CaCu2O4 in Pmna, Zn substituting for Cu, 1 in 8; r2SCAN+D4; net spin moment of the cell: 1 μB; largest spin moment on one atom: 0.228 μB
(10-11)-oriented rhombohedral In4Ni2Mg surface in #166, 7.4 Å film; DFT (r2SCAN); mean distance to the nearest neighbour: 2.600 Å; distance between the film's outermost nuclei: 6.152 Å; shortest distance between two atoms: 2.542 Å